Calculated properties

Compound & Case & Theory & Remark & Minimum removal energy over the sites sampled, any ligands coming from the surface [eV] \\
\hline
Si(100)-(2×1), with one H on each dimer atom, after replacing 5.1 H per nm² by Br & removal of one surface atom as SiBr(g), 1.18 nm² cell & rev-vdW-DF2//r²SCAN+rVV10 & not checked against measurements; an upper bound & 5.71 \\